Simulation summary

Formula & System & Method & Remark & Nuclear quadrupole coupling constant C_Q of ¹⁷O [MHz] \\
\hline
reduced-density amorphous InGaZnO$_{4}$ (ρ = 4.75 g cm⁻³) & O atom (bonded to 1 In and 3 Zn; 3.11 Å from the defect) at an O vacancy holding two H (charge +2; as one H on metal and a hydroxyl; the missing O was bonded to 1 Ga and 2 Zn; nearest metals Ga at 1.8 Å, Zn at 2.5 Å, Zn at 2.8 Å, In at 3.1 Å and Ga at 3.7 Å) & LAK on r²SCAN geometries & such values missed their lab check; a learned potential made the glass & -2.15 \\